Q: What does PBEsol+SOC give for Cs₂MgSiTeSe₃ (space group Cm, monoclinic)?
A: The electron effective mass m* is 0.58 m0.